Zr5Al2C3 (space group R-3m), compare: mixture
functional: RPBE
V_0 (RPBE): 16.86 Å³ per atom
energy of formation E_f at the RPBE level: -0.705 eV/atom

SrPt3Cu2 (space group P6/mmm), (21-30) surface
functional: r2SCAN meta-GGA
work function Φ: 3.81 eV

P₄O₈ (space group C2/c, No. 15), (001) slab
functional: r2SCAN+rVV10
γ_surf: 0.17 J m⁻²

hexagonal Al₄SiC₄
functional: r2SCAN meta-GGA
formation energy per atom: -0.19 eV/atom